DFT results

Task: estimate the DFT (PBEsol) result for the (010) surface of TaPtAl2 (Pmc21) (5.7 Å film).
Answer: electronic density of states near the Fermi level (within about 0.2 eV) 1.077 states/eV per atom

Q: What does DFT (PBEsol) give for the (11-20) surface of SnCSi6 (R3m) (7.5 Å film)?
A: The electronic density of states near the Fermi level (within about 0.2 eV) is 0.204 states/eV per atom.

Task: estimate the WC result for the (1 1 1) alpha-Fe surface (5.6 Å film).
Answer: electronic density of states near the Fermi level (within about 0.2 eV) 1.498 states/eV per atom, near-EF spin polarization 10.10 % and maximum spin magnetic moment on a single atom 2.621 μB

Q: What does DFT (PBEsol) give for the (0 0 1) CoFe surface (Imma, No. 74) (11.9 Å film)?
A: The electronic density of states near the Fermi level (within about 0.2 eV) is 0.780 states/eV per atom, the near-EF spin polarization is -54.51 % and the maximum spin magnetic moment on a single atom is 2.823 μB.

Q: What does rev-vdW-DF2 give for a sheet of FeOCl (Pmmn) (2 layers)?
A: The electronic density of states near the Fermi level (within about 0.2 eV) is 1.039 states/eV per atom, the near-EF spin polarization is -45.34 % and the maximum spin magnetic moment on a single atom is 3.356 μB.

Q: What does DFT (PBEsol) give for a (10-10) film of Pt2Al3 (about 11 Å thick, with Ga for the outermost Al)?
A: The electronic density of states near the Fermi level (within about 0.2 eV) is 0.320 states/eV per atom.

Q: What does DFT-LDA give for the (10-10) surface of CrGeTe2 (P-3m1) (7.2 Å film)?
A: The electronic density of states near the Fermi level (within about 0.2 eV) is 0.319 states/eV per atom, the near-EF spin polarization is 69.51 % and the maximum spin magnetic moment on a single atom is 4.072 μB.

Task: estimate the revPBE result for the (001) surface of GaAl2 (Immm) (17.4 Å film).
Answer: electronic density of states near the Fermi level (within about 0.2 eV) 0.465 states/eV per atom

Task: estimate the DFT (PBEsol) result for the (0001) surface of 4H-Cu (P63/mmc) (10.4 Å film) (remark: doubtful).
Answer: electronic density of states near the Fermi level (within about 0.2 eV) 0.333 states/eV per atom

Task: estimate the DFT-LDA result for NiPdGe2 (Pmn21).
Answer: electronic density of states near the Fermi level (within about 0.2 eV) 0.284 states/eV per atom

Q: What does r2SCAN meta-GGA give for a slab cut parallel to the (001) plane of PaC2 (about 9 Å thick, with Ge for the outermost C) (remark: doubtful)?
A: The electronic density of states near the Fermi level (within about 0.2 eV) is 0.510 states/eV per atom.

Task: estimate the optB88-vdW result for a slab cut parallel to the (10-10) plane of PtSn (about 7 Å thick, with In for the outermost Sn).
Answer: electronic density of states near the Fermi level (within about 0.2 eV) 0.532 states/eV per atom

Q: What does DFT (PBE) give for AlCu (R-3m, No. 166)?
A: The electronic density of states near the Fermi level (within about 0.2 eV) is 0.332 states/eV per atom and the average electron speed at the Fermi level is 9.480 10⁵ m/s.

Task: estimate the DFT (PBE) result for the (111) surface of PdRu3 (Pm-3m) (13.1 Å film) (remark: doubtful).
Answer: electronic density of states near the Fermi level (within about 0.2 eV) 1.304 states/eV per atom

Task: estimate the DFT (PBE) result for the (1 1 1) Au surface (Im-3m, No. 229) (12.4 Å film).
Answer: electronic density of states near the Fermi level (within about 0.2 eV) 0.275 states/eV per atom

Q: What does RPBE give for the (11-20) surface of Ti2CO (R-3m) (6.0 Å film)?
A: The electronic density of states near the Fermi level (within about 0.2 eV) is 0.569 states/eV per atom.